Calculated properties

crystal & system & theory & remark & bulk energy of the parent phase with respect to monoclinic P21/c bulk [meV per cation] \\
\hline
a free-standing (111) film of 5 cation layers cut from polar orthorhombic (Pca21) Hf0.5Zr0.5O2 & polar axis c, Hf and Zr in alternate planes, with 1 × (O replaced by 2 Cl) on each face per 45 Å² cell & one-shot HSE06 on r²SCAN+rVV10 orbitals and geometries & not checked against measurements & 66.1 \\